We ran DFT-r2SCAN on Ca2MgAu3Zn4 in P-4m2, #115 and found that its ε_1 at 633 nm is -19 and its ε_2 at 633 nm is 12.